CO adsorbed on bare NiAl(110), coverage 1.08 per nm², intact by rev-vdW-DF2 (remark: the same calculation in r2SCAN+rVV10 missed its lab check) => energy of adsorption, negative when adsorption is favorable -1.28 eV
GaEt3 adsorbed on fluorinated monoclinic HfO2(001), with 7.6 bridging F per nm², coverage 0.95 per nm², intact by rev-vdW-DF2//r²SCAN+rVV10 (remark: not checked against measurements; one of several forms of this termination; the surface is metastable, as it has a lower form) => energy of adsorption, negative when adsorption is favorable -1.04 eV
MgCp2 adsorbed on bare Co(0001), undissociated, 1.19 molecules/nm² by r²SCAN+rVV10 (remark: this method missed its lab check; partly dissociated, with a bond stretched by over 18%; at best metastable, as a reacted form is lower in r2SCAN+rVV10) => energy of adsorption, negative when adsorption is favorable -1.57 eV
SiMe2(NMe2)2 adsorbed on bare monoclinic ZrO2(-111), undissociated, 0.75 molecules/nm² by RPBE-D3//r²SCAN+rVV10 (remark: not checked against measurements) => energy of adsorption, negative when adsorption is favorable -1.61 eV
WF6 on the (101) face of low-cristobalite SiO2 bearing 4.9 single silanol groups per nm², undissociated, 0.61 molecules/nm² by RPA@PBEsol//r²SCAN+rVV10 (remark: not checked against measurements) => energy of adsorption, negative when adsorption is favorable -0.26 eV
SiH3 adsorbed on Si(100)-(2×1), with one OH and one H on each dimer, and every OH on the same side of the row, coverage 0.85 per nm², intact by rev-vdW-DF2//r²SCAN+rVV10 (remark: not checked against measurements; at best metastable, as a reacted form is lower in r2SCAN+rVV10; a bond of the surface opens) => energy of adsorption, negative when adsorption is favorable -0.84 eV
SiH2F2 adsorbed on the silicon-terminated (021) face of the C49 polymorph of TiSi2 (a axis shortest, b axis longest) by RPBE//rev-vdW-DF2 (remark: the same calculation in rev-vdW-DF2 missed its lab check; some starts fell apart, so it may be short-lived) => Ead (negative = bound) 0.33 eV, formation energy relative to HF(g), SiH4(g) and H2(g) -1.89 eV
WCl5 on rutile-phase SnO2(110) bearing 4.7 singly coordinated OH and 4.7 bridging OH per nm², undissociated, 0.78 molecules/nm² by r²SCAN+rVV10 (remark: not checked against measurements; the gap nearly closes, so it's sensitive to the cell and method; depends on the slab's thickness; a bond of the surface opens) => energy of adsorption, negative when adsorption is favorable -2.24 eV
adsorbed SbH3 on bare Cu(111), undissociated, 1.14 molecules/nm² by RPBE (remark: the same calculation in r2SCAN+rVV10 missed its lab check; at best metastable, as a reacted form is lower in r2SCAN+rVV10) => energy of adsorption, negative when adsorption is favorable -0.19 eV
ZrCl4 on a GaN(0001) slab with NH2 on three out of four top Ga atoms and NH3 on the others, undissociated, 0.95 molecules/nm² by ωB97M-V//r²SCAN+rVV10 (remark: not checked against measurements; the slab has an unscreened polarization field) => energy of adsorption, negative when adsorption is favorable -1.83 eV
GaMe3 adsorbed on a free monolayer of MoS2, undissociated, 0.72 molecules/nm² by rev-vdW-DF2//r²SCAN+rVV10 (remark: not checked against measurements) => energy of adsorption, negative when adsorption is favorable -0.47 eV
N2 on beta-Si3N4 (0001) having 6.0 NH2/nm² plus 6.0 NH/nm², undissociated, 0.67 molecules/nm² by HSE06-D3//r²SCAN+rVV10 (remark: not checked against measurements) => energy of adsorption, negative when adsorption is favorable -0.14 eV